Computed values

Compound  Space group  Theory  Lowest zone-center optical phonon frequency (negative if imaginary) [1/cm]
orthorhombic CoPt₂Fe₃Mn₂  Pmm2, #25  SevenNet-l3i5 (machine-learned potential)  -81.16
tetragonal ZrGeO₄  I4₁/amd, #141  MACE-MPA-0 (machine-learned potential)  110.7
monoclinic TiSTe  P2/m, #10  rVV10  75.55
tetragonal Al₅PtRu₅Nb  I4̄m2, #119  DFT (PBEsol)  101.8